Computed values

[DFT (PBE)] triclinic GaNi9 in P-1: net magnetic moment = 0.41 μB per atom
[DFT (LDA)] orthorhombic TiRhLiO4 in Pmc21: density = 5.33 g/cm³ [experiment: TiRhLiO4 (spinel, Fd-3m): density 4.94 g/cm³ (X-ray)]
[diffusion Monte Carlo on cohesion (with LDA's fixed nodes)] MgBe4CN2 in R-3m: cohesive energy by diffusion Monte Carlo = 4.86 eV per atom
[r2SCAN+U] monoclinic MnGeO4 in P21/c: formation energy = -1.88 eV per atom
[DFT (r2SCAN)] Ba(BrO3)2 in Fdd2: net magnetic moment = 0.00 μB per atom
[r2SCAN+D4] triclinic LiOH·3H2O in P1: density = 1.60 g/cm³
[r2SCAN+rVV10] orthorhombic AlLuSe3 in Cmc21: net magnetic moment = 0.00 μB per atom
[DFT (r2SCAN)] AlSi2P5 in Cc: net magnetic moment = 0.00 μB per atom